DFT results

1. In$_{2}$SeS (Imm2), atomically thin sheet, 1L: HSE06+D3(BJ) (remark: doubtful: it includes the strain energy of another functional's geometry) formation energy -0.56 eV/atom
2. Ba$_{2}$Pt$_{2}$Au$_{2}$BiAsSb$_{2}$ (Pm): PBEsol formation energy -0.71 eV/atom
3. Mo$_{2}$WPt$_{6}$Cu$_{2}$Ni (Amm2): r²SCAN+rVV10 formation energy -0.26 eV/atom
4. Ba$_{2}$SiSe$_{2}$S$_{3}$ (Cm): PBEsol formation energy -1.33 eV/atom
5. Ti$_{2}$Rh (I4/mmm): r²SCAN+D3(BJ)-ATM formation energy -0.68 eV/atom
6. Zr$_{2}$FePtSbAs (Cc): r2SCAN formation energy -0.84 eV/atom
7. InBiO$_{4}$ (Cmmm): HSE06 (remark: doubtful: it includes the strain energy of another functional's geometry) formation energy -1.09 eV/atom
8. SrCaNi$_{4}$Sn$_{2}$ (P-6m2): SevenNet-0 (machine-learned potential) formation energy -0.36 eV/atom
9. MgV$_{2}$O$_{2}$F$_{8}$ (C2/m): r²SCAN+D3(BJ) formation energy -3.10 eV/atom
10. In$_{3}$AgGa$_{4}$S$_{8}$ (P4/m): r2SCAN formation energy -0.66 eV/atom
11. Ga$_{2}$AlTe$_{3}$ (C2/m): LDA (remark: doubtful: it includes the strain energy of another functional's geometry) formation energy -0.31 eV/atom
12. Ti$_{2}$Ni$_{2}$Ga (P4/mbm): PBEsol formation energy -0.53 eV/atom
13. Mg2ZnS2Se (Cmc21): PET-MAD-S 1.6+D3(BJ) (machine-learned potential) formation energy -1.42 eV/atom
14. Fe$_{7}$Co$_{5}$PdNi (P4mm): BLYP (remark: doubtful: it includes the strain energy of another functional's geometry) formation energy 0.03 eV/atom
15. Sc$_{4}$Co$_{2}$Cu (R-3m): MS-PBEl (remark: doubtful: it includes the strain energy of another functional's geometry) formation energy -0.20 eV/atom
16. MgAl$_{2}$Se$_{2}$Te$_{2}$ (C2): PBEsol formation energy -0.72 eV/atom